First-principles data

HSE06+D3(BJ) predicts that XeC2O4F2 (space group C2/m, no. 12) (P = 0.5 GPa) (remark: doubtful) has a hole mass (harmonic mean over directions) of 5.485 m_e.
SOGGA predicts that Li2RaGeSe4 (space group I-42m, no. 121) (under uniaxial strain of -2.4% in the [100] direction, other dimensions fixed) has a hole mass (harmonic mean over directions) of 0.723 m_e, an energy relative to the unstrained cell of 3.227 meV/atom and a uniaxial stress, positive in tension of -1.641 GPa.
SG4 predicts that Pb4O2TeSe (space group Amm2, no. 38) has a hole mass (harmonic mean over directions) of 0.407 m_e.
r²SCAN+D4 predicts that C8H7NSe2 (space group P21) has a hole mass (harmonic mean over directions) of 4.635 m_e.